First-principles data

r2SCAN+U gives AcCoSbO6 in C2 a formation energy of -2.10 eV/atom. r²SCAN gives LaMgSn6 in P4/mmm, no. 123 an absorption of a small sphere in water (400 to 700 nm) of 10 μm²/μm³ and an absorption of a small sphere in water (700 to 1350 nm) of 2.3 μm²/μm³. r²SCAN gives Cu2Au3Zn4 in C2/m, no. 12 a mean Bader basin volume (Cu) of 12.2 Å³, a mean Bader basin volume (Au) of 19.5 Å³ and a mean Bader basin volume (Zn) of 12.0 Å³. r²SCAN predicts that Ni2RuRh5 in I4/mmm has a states at the Fermi level per eV per atom of its element (Ni 3d) of 0.63, a states at the Fermi level per eV per atom of its element (Ru 4d) of 1.07 and a states at the Fermi level per eV per atom of its element (Rh 4d) of 0.80. r2SCAN+U gives Na4LiCoF8 in Cmmm, no. 65 a nearest neighbours (Co–F) of 1.91 Å, a nearest neighbours (Li–F) of 1.92 Å and a nearest neighbours (Na–F) of 2.25 Å. r²SCAN predicts that Ag9In2Bi in P4/mmm has a mean interband ε2 from 800 to 2500 nm of 43. r²SCAN predicts that TiRh2 in Pnma, no. 62 has a field gradient Vzz (Ti) of 1.33 ×10²¹ V/m², a field gradient's asymmetry (Ti) of 0.08, a quadrupole coupling size (Ti) of 7.95 MHz and a highest NQR line (Ti) of 1.70 MHz. r²SCAN predicts that Sc4Pt in I4/m, no. 87 has a states at the Fermi level per eV per atom of its element (Sc 3d) of 0.53 and a states at the Fermi level per eV per atom of its element (Pt 5d) of 0.13. r²SCAN gives Ca2Au4Zn5 in Fmmm, no. 69 a bulk modulus of 84 GPa. r2SCAN+U+rVV10 predicts that MoO(AsO4) in P4/n, no. 85 has a hole mass (in the ab plane) of 6.5 m_e and a hole mass (along c) of 45 m_e. r2SCAN+rVV10 predicts that BaCa2MnSe4 in Cmcm, no. 63 has a nearest neighbours (Mn–Se) of 2.47 Å, a nearest neighbours (Ca–Se) of 2.89 Å and a nearest neighbours (Ba–Se) of 3.29 Å. r2SCAN+U predicts that monoclinic Fe2(SO4)3 has a mean Bader basin volume (Fe) of 7.5 Å³, a mean Bader basin volume (S) of 3.4 Å³ and a mean Bader basin volume (O) of 15.2 Å³. r²SCAN gives La2CuSnS5 in Cmc21 a states at the Fermi level per eV per atom of its element (La 5d) of 0.11, a states at the Fermi level per eV per atom of its element (La 4f) of 0.053, a states at the Fermi level per eV per atom of its element (Cu 3d) of 0.19, a states at the Fermi level per eV per atom of its element (Sn 5s) of 0.66, a states at the Fermi level per eV per atom of its element (Sn 5p) of 0.051 and a states at the Fermi level per eV per atom of its element (S 3p) of 0.24. r²SCAN gives LaYPt in P4/nmm, no. 129 a plasma frequency of 4.14 eV, a rms Fermi velocity of 4.16 ×10⁵ m/s, a resistivity times mean free path of 12.6 ×10⁻¹⁶ Ω m², a lowest plasma frequency of 3.63 eV, a highest plasma frequency of 5.00 eV and a resistivity times mean free path along best axis of 9.75 ×10⁻¹⁶ Ω m². HSE06 predicts that NaAg2SnCl8 in P2/m, no. 10 has a calculated band gap of 0.37 eV. r2SCAN+U gives MnH2CPO6 in C2/m, no. 12 a hole mass (along a) of 13 m_e. r²SCAN predicts that VO(AsO4) in Cc, no. 9 has an elastic constant (C11) of 194 GPa, an elastic constant (C12) of 49.2 GPa, an elastic constant (C13) of 49.1 GPa, an elastic constant (C22) of 67.6 GPa, an elastic constant (C23) of 17.7 GPa and an elastic constant (C33) of 85.5 GPa. r²SCAN predicts that Ba2Pd6GaBi in C2/m, no. 12 has a states at the Fermi level per eV per atom of its element (Ba 5d) of 0.25, a states at the Fermi level per eV per atom of its element (Pd 4d) of 0.30, a states at the Fermi level per eV per atom of its element (Ga 4s) of 0.019, a states at the Fermi level per eV per atom of its element (Ga 4p) of 0.50, a states at the Fermi level per eV per atom of its element (Bi 6s) of 0.063 and a states at the Fermi level per eV per atom of its element (Bi 6p) of 0.92. r²SCAN predicts that CaCu2In in Pnma, no. 62 has a mean Bader charge (Ca) of 1.39 e, a mean Bader charge (Cu) of -0.60 e and a mean Bader charge (In) of -0.18 e. HSE06 predicts that C9H12N4O in P-1, no. 2 has a calculated band gap of 4.74 eV. r²SCAN gives Cr2C in Pbcn a largest spin moment within a sphere of 1.88 μB and a best other order less best altermagnet of -93 meV per magnetic atom. r2SCAN+rVV10 predicts that C8H10N4O2 in P21/c has a mean Bader basin volume (C) of 9.7 Å³, a mean Bader basin volume (H) of 3.9 Å³, a mean Bader basin volume (O) of 15.2 Å³ and a mean Bader basin volume (N) of 13.9 Å³. r²SCAN predicts that FeCoRh2 in P4/mmm has a net magnetic moment of 1.91 μB/atom. r²SCAN predicts that Sr2ScF7 in P21/c, no. 14 has a bulk modulus of 77 GPa.